Calculated properties

r2SCAN + a Boltzmann size-effect model predicts that NiAs-type CuSn (space group P63/mmc) (no grain boundaries, completely diffuse surface scattering, orientation average) (remark: not checked against measurements; its bulk resistivity comes from a calculation that missed its lab check) has a thin-film resistivity at 295 K and 5 nm thickness of 14.3 μΩ-cm, a thin-film resistivity at 295 K and 10 nm thickness of 10.3 μΩ-cm, a thin-film resistivity at 295 K and 20 nm thickness of 8.11 μΩ-cm and a thin-film resistivity at 295 K and 50 nm thickness of 6.73 μΩ-cm.